Crystal & Symmetry & System & Functional & Result \\
\hline
orthorhombic TiNbO4 & Cmmm, No. 65 & (010)-oriented surface, thickness t = 6.7 Å & DFT-LDA & work function φ 4.29 eV \\
TaWSi4 & C2/m & (100) surface, 16.0 Å film & PW91 & work function φ 4.24 eV \\
BaSrCl4 & P4/mmm & (101) surface, 8.2 Å film & PET-OMat-S (machine-learned potential) & specific surface energy 0.16 J m-2 \\
orthorhombic ordered W0.5Mo0.5Si2 & Cmme, No. 67 & (110)-oriented surface, thickness t = 5.9 Å & rev-vdW-DF2 & work function φ 5.02 eV \\